Computed values

Compound & System & Theory & Remark & Zn 2p3/2 relative binding energy (substrate line set to zero) [eV] \\
\hline
a-InGaZnO$_4$ functionalized with OH at 6.9 groups/nm² & surface Zn atom (bonded to 3 O, and to Cl of the adsorbate; 0.9 Å below the adsorbate-free surface's top heavy atom) beside intact adsorbed TaCl5, adsorbate coverage of 0.86 per nm² & PBEsol ΔSCF on r2SCAN+rVV10 geometries & its lab check passed, but had no case like this; one small patch, and a learned potential made the glass; the surface is metastable, as it has a lower form; at best metastable, as a reacted form is lower; a bond of the surface opens & 0.44 \\
hydroxylated wurtzite ZnO(0001) surface with 5.6 OH per nm² in bridge sites & surface Zn atom (bonded to 3 O, and to O of the adsorbate; 1.3 Å below the adsorbate-free surface's top heavy atom) beside reacted acetic acid (split into C2H3O2 (on Zn) and H (on O)), adsorbate coverage of 0.92 per nm² & HSE06 ΔSCF on r2SCAN+rVV10 geometries & the slab has an unscreened polarization field; the slab's own field lowers the top's lines by roughly 0.2 eV against the substrate's; other products may be lower & 0.17 \\